DFT results

According to LAK on r²SCAN geometries, an O atom (bonded to 3 In and 1 Ga; 3.21 Å from the defect) at interstitial H (charge -1; as H on metal; nearest metals In at 1.8 Å, In at 1.9 Å, In at 3.0 Å, In at 3.1 Å and In at 3.1 Å) in amorphous indium gallium oxide with an atomic In:Ga ratio of 3:1 (remark: such values missed their lab check; a learned potential made the glass; usually not the lowest form at this charge) has a C_Q (e²qQ/h) of ¹⁷O of 1.43 MHz.
At the r²SCAN + T-matrix and Boltzmann transport level, W on Si's site in zinc-blende GeSi (F-43m) (ordered model, charge -1, 1 unpaired electron, no free-carrier scattering, 1e20 defects/cm³) (remark: this method missed its lab check on dopants that give free carriers; leaves out scattering by the defect's spin or reorientation; the real, disordered material conducts heat much less well; the force constants are rough; sensitive to a small gap between the defect's levels) shows a lattice contribution to the thermal conductivity at 200 K of 44.5 W/mK, a lattice contribution to the thermal conductivity at 400 K of 27.7 W/mK and a lattice contribution to the thermal conductivity at 600 K of 21.5 W/mK.
At the HSE06 on r²SCAN geometries level, an O atom (bonded to 2 In, 1 Ga and 1 Zn; 2.77 Å from the defect) at an O vacancy with one H 3.7 Å away (charge -1; as H on metal; the missing O was bonded to 1 In, 1 Ga and 2 Zn; the metals nearest to the vacant site are Zn at 1.6 Å, In at 2.0 Å, In at 2.2 Å, Zn at 2.3 Å and Ga at 3.0 Å) in amorphous oxide with a metal composition of In:Ga:Zn = 4:2:3 (remark: such values missed their lab check; a learned potential made the glass; it may ionize in a larger cell; metals trap two of the electrons, and in HSE06 such forms are almost never as stable as charge +1) shows a C_Q (e²qQ/h) of ¹⁷O of 2.06 MHz.
At the DFT-r2SCAN level, an O atom (bonded to 1 Ga and 2 Zn; 3.21 Å from the defect) at an O vacancy (charge 0; the missing O was bonded to 3 Ga; nearest metals Ga at 1.5 Å, Ga at 1.8 Å, Ga at 2.4 Å, Zn at 3.2 Å and Ga at 3.5 Å) in amorphous gallium zinc oxide with an atomic Ga:Zn ratio of 5:1 (remark: not checked against measurements; a learned potential made the glass; with the core hole its sign may differ) shows an O 1s binding energy shift without final-state effects, relative to the O average in the defect-free film of -0.54 eV and an O 1s BE shift (initial state only, same atom, defective minus pristine) of -0.09 eV.
According to HSE06 (partly with r²SCAN force constants) + T-matrix and Boltzmann transport, the C_N defect in wurtzite aluminum nitride (q = +5, C relaxed off-site to a vacancy–interstitial-like geometry, no electron–phonon scattering, defect density 1e20 cm⁻³, isotropic average) (remark: the same calculation in r2SCAN missed its lab check on dopants that give free carriers; the force constants are rough) has a κ_lat at 300 K with the defects modeled as pure mass disorder of 339 W/mK.
At the r²SCAN+rVV10 level, a free-standing (110) film of 4 cation layers cut from rutile (P42/mnm) SnO2 (2×1 cell, with 2 HF taken up on each face per 43 Å² cell) (remark: not checked against measurements; rough) shows a triplet energy relative to the singlet of 3.6 eV.
At the HSE06-D3(BJ)//r²SCAN+rVV10 level, the etch step (*Ge)GeF3 + Br(g) → *Ge• + GeBrF3(g) (Br• breaking the last Ge-Ge back bond; once the site has reacted with 2 F2) on Ge(110) with one F bonded to every outermost Ge atom (1.36 nm² surface cell) (remark: this method missed its lab check on barriers; semilocal DFT tends to lower or remove radicals' barriers; without the halogen atom's spin-orbit coupling) shows a transition-state energy vs. reactants at infinite separation of 0.23 eV.
According to rev-vdW-DF2, the reaction HCOOH* → COOH* + H* on Ir(211) precovered with 1.6 (Cp) per nm² (1.82 nm² cell) (remark: this method missed its lab check on clean surfaces' barriers; any barrier to entering the layer is left out) has a transition-state energy relative to the gas-phase reactant of -0.90 eV.
According to DD-r²SCAN, C on O's site next to interstitial H in HfZrO4 (Pc) (on the O site with 2 Hf + 2 Zr neighbours at a mean 2.19 Å, net spin 1 μB at charge 0 and 0 μB at charge -1, in a metastable form at charge 0) (remark: one charge is never the lowest (negative U)) has a ΔQ in the one-dimensional configuration coordinate diagram (0/-1) of 2.71 amu^½ Å and a maximum atomic displacement between charge states 0 and -1 of 0.21 Å.
According to DFT-r2SCAN, a vacant O site near the interface of orthorhombic-phase HfO2(100) on amorphous Al2O3 (distance into orthorhombic HfO2 from interface 2: 4.6 Å, site with 3 Hf bonds) (remark: one site in one model; shallow levels aren't counted) has a stable charge state (E_F at VBM of orthorhombic HfO2) of 2 e and a preferred charge state with E_F at the bottom of the conduction band of orthorhombic HfO2 of -2 e.
According to DFT-r2SCAN, C on Si's site next to a vacancy of N in β-Si3N4 (P63/m) (on the N site with 3 Si neighbours at a mean 1.74 Å, net spin 0 μB at charge -1 and 1 μB at charge -2, in a metastable form at charge -1) (remark: this method missed its lab check) has a charge-state transition level (-2/-1) referenced to the VBM of 3.15 eV and a charge-state transition level (-2/-1) under the CBM of 1.84 eV.
According to DFT-r2SCAN, cleavage fracture on a (100) plane decorated with Pd_Cu substitutional defects in copper (Fm-3m, cubic) (palladium sheet concentration 3.92/nm², equivalent to 1 in every 4 primitive planar cells, neutral supercell, split at an interlayer distance of 1.79 Å) (remark: not checked against measurements) has a change in unrelaxed cleavage energy per Pd atom with respect to the pristine crystal of -0.06 eV, a theoretical cohesive strength for rigid-block separation of 23.7 GPa and a relative change in peak traction with respect to the pure crystal of 0.5 %.
According to r²SCAN+rVV10, the band of the O-H stretch of weakly hydrogen-bonded OH bonded to Si (the higher in wavenumber of 2 such; 3 modes per cell) at the reacting site before the step O-HfCl3* + Me2NNH2 → O-HfCl2(NHNMe2)* + HCl (earlier: HfCl4 binds at O-H and loses Cl as HCl) on hydroxylated α-cristobalite SiO2(101) (single silanols, 4.9 OH/nm²) (cell area 1.6 nm²) (remark: such values missed their lab check in r2SCAN+rVV10) has a minimum harmonic wavenumber among the band's modes of 3761 cm-1 and a harmonic wave number of the uppermost mode in the band of 3783 cm-1.
At the RPBE ΔSCF on r²SCAN+rVV10 geometries level, a C atom (bonded to 2 H and 2 C; 2.9 Å above the adsorbate-free surface's top heavy atom) of intact adsorbed Ru(EtCp)2 on structurally distorted (100)-oriented cubic TaN with a bare surface (θ = 0.65 nm⁻²) (remark: its lab check passed, but had no case like this; the thin slab distorts; the surface is metastable, as it has a lower form; a lower magnetic state wasn't used; partly dissociated, with a bond stretched by over 18%; the slab is probably too thin, so it may be 0.4 eV off; a bond of the surface opens) shows a C 1s binding energy (referenced to the Fermi level, calibrated to one measured line) of 285.47 eV.
According to optB88-vdW//rev-vdW-DF2, Si(CH3)2(CHCH2)* → Si(CH3)(CHCH2)* + CH3* on the Al/Cu-terminated θ-CuAl2(101) surface (remark: not checked against measurements; the surface itself rearranges) has a ΔE_rxn (species adsorbed separately) of 0.43 eV.
According to r²SCAN+rVV10, a bilayer of H-MoSTe (S-Mo-Te from the bottom) on H-MoSTe (Te-Mo-S from the bottom) in AbA AcA stacking (sites lettered from the bottom, anions in capitals) (remark: not checked against measurements) has an E − E(AbA BaB) of 74.62 meV per unit cell and a perpendicular distance between facing atomic planes of neighbouring layers of 3.640 Å.